{"compound": "CuAu-ordered GaAlAs2", "system": "neutral antisite gallium on the arsenic sublattice (GaAs), 32-atom simulation cell", "method": "LDA", "average outward displacement of the defect's nearest neighbors [Å]": 0.007, "maximum host-atom displacement Δr_max [Å]": 0.119}